* oxammite (C<sub>2</sub>H<sub>10</sub>N<sub>2</sub>O<sub>5</sub>): rVV10 effective mass of electrons 1.77 mₑ
* Al-Pb compound Al<sub>4</sub>Pb in P-3m1: r2SCAN V/N 19.9 Å3/atom
* molybdenum rhenium sulfide MoReS<sub>4</sub>, two-dimensional structure, in-plane strain: +4.5%, biaxial: r2SCAN average nearest-neighbor distance 2.406 Å, thickness d from the bottommost to the topmost atom 2.996 Å, d<sub>min</sub>(S–first shell) 2.398 Å, distance from sulfur to the furthest atom in its first coordination sphere 2.473 Å
* CsNa<sub>2</sub>PO<sub>4</sub> in I-42m, at the lattice parameters of CsNa<sub>2</sub>VO<sub>4</sub>: PBEsol arithmetic mean of the Voigt and Reuss shear moduli 19.31 GPa, Young's modulus (Voigt–Reuss–Hill average) 48.88 GPa, elastic constant C<sub>11</sub> 67.06 GPa, elastic constant C<sub>12</sub> 24.51 GPa, elastic constant C<sub>13</sub> 20.59 GPa
* HgInAsSe in R3m: r2SCAN formation energy from the elements -0.34 eV/atom
* Ba<sub>2</sub>Cu<sub>2</sub>Cr<sub>2</sub>TeS<sub>5</sub> in Pm: PET-OMat-S (machine-learned potential) formation energy from the elements -0.94 eV/atom
* rubidium silver iodide RbAg<sub>3</sub>I<sub>6</sub> in Cmmm, at 3 GPa: r2SCAN electronic density of states near the Fermi level (within about 0.2 eV) 0.423 states/eV per atom
* manganese cobalt boride MnCo<sub>2</sub>B<sub>4</sub> in Immm: PBEsol magnetic moment per atom 0.22 μB per atom